Calculations on Be2Si2P3Bi (C2) with DFT (PBEsol) yield a compression modulus of 83 GPa.